Computed values

Y3OsO7 [Cmcm]
functional: r²SCAN
volume per atom: 13.0 A^3/atom

ordered In0.5Ga0.5Te0.5Se0.5 [P63mc]
functional: the study of doping limits (r²SCAN+rVV10, against HSE06's band edges)
p-type Fermi level limit above Ev: -0.73 eV
n-type dopability limit below the conduction-band minimum (CBM): -0.28 eV

Na11V4O16 [Pm]
functional: r²SCAN+U
elastic shear modulus: 14 GPa
modulus of elasticity: 37 GPa

Sc2ZrWOs4 [P4/mmm]
functional: r²SCAN
formation enthalpy: -0.45 eV atom⁻¹

silver tungsten sulfide [I-42m]
functional: r²SCAN+rVV10
ρ: 5.23 g/cm3
decomposition energy (negative if stable): 106 meV per atom
cohesive energy: 4.21 eV atom⁻¹

Sc2IF5 [Cmmm]
functional: DD-RSH-CAM with spin-orbit coupling
calculated band-gap energy: 5.92 eV

ThTiO4 [I41/amd]
functional: HSE
calculated band-gap energy: 5.50 eV

pyrochlore-type tungsten(VI) oxide
functional: r²SCAN
oxygen evolution overpotential η: 1.08 V
free energy change from *OH to *O: 2.31 eV
free energy of adsorption ΔG_ads of OH: 1.90 eV
unsigned offset of the step free energy ΔG(OH → O) from 1.6 eV: 0.71 eV

ZrRuSe [P4/nmm]
functional: r²SCAN
formation enthalpy: -0.77 eV atom⁻¹

SiBAsO6 [C2]
functional: r²SCAN+rVV10
magnetic moment: 0.00 μB/atom

MnAuTe4 [P2/m]
functional: GGA-PBEsol
bulk modulus: 36 GPa

Sr2RuSi [R3m]
functional: r²SCAN+rVV10
mean energy for a set of vacant lattice sites: 1.55 eV

Ag3Ge5As6 [I-43m]
functional: r²SCAN
formation enthalpy: -0.03 eV atom⁻¹

CdIn2SnN4 [I-4]
functional: r²SCAN+rVV10
volume per atom: 15.5 A^3/atom

Be2GeCN4 [I-4], (102) slab
functional: r²SCAN
remark: may be polar
surface formation energy: 2.02 J/m^2

OsPt2 [Immm]
functional: r²SCAN
ρ: 21.73 g/cm3
decomposition energy (negative if stable): 159 meV per atom
cohesive energy: 6.33 eV atom⁻¹
electronic DOS g(EF): 1.26 per eV per atom

NaCrSnO4 [Pmc21]
functional: HSE
calculated band-gap energy: 3.76 eV

VRu3Ir2 [P-62m]
functional: r²SCAN
bulk modulus: 332 GPa

SrZrN2 [R-3m]
functional: HSE
calculated minimum direct energy gap: 1.72 eV
calculated E_gap with SO coupling: 1.13 eV
ρ: 5.95 g/cm3
decomposition energy (negative if stable): 11 meV per atom

MgRe2Al [P4mm]
functional: GGA-PBEsol
elastic shear modulus: 108 GPa
modulus of elasticity: 262 GPa

TlTa6W2Si8N20 [P-6m2]
functional: GGA-PBEsol
bulk modulus: 117 GPa

CsTa8Te12 [P-1]
functional: r²SCAN+rVV10
ρ: 8.23 g/cm3
decomposition energy (negative if stable): 5 meV per atom
cohesive energy: 5.13 eV atom⁻¹
electronic DOS g(EF): 0.35 per eV per atom

Si2O [R-3m]
functional: r²SCAN
formation enthalpy: -1.11 eV atom⁻¹

chalcopyrite BeCN2
functional: r²SCAN+rVV10
ρ: 3.35 g/cm3
decomposition energy (negative if stable): 112 meV per atom
cohesive energy: 5.83 eV atom⁻¹